* clean Mo(110) compared with amorphous SiO2 with an OH density of 4.1 nm⁻², initial uptake of triisobutylaluminium with no inhibitor, precursor pressure at the surface 10 Pa: transition-state theory on optB88-vdW//r²SCAN+rVV10 (no better than guessing on published processes) (remark: r2SCAN+rVV10 missed its lab check on sticking probabilities; first steps on ideal surfaces, not a film's selectivity; one patch of a glass that a learned potential made; the slab has a lower form; this approach missed its lab check on selectivity; uptake on Mo(110) may be too high) log10 of the uptake rate on Mo(110) over that on SiO2 (150 °C) 0.0, log10 of the uptake rate on Mo(110) over that on SiO2 (250 °C) 0.0, log10 of the uptake rate on Mo(110) over that on SiO2 (350 °C) 0.0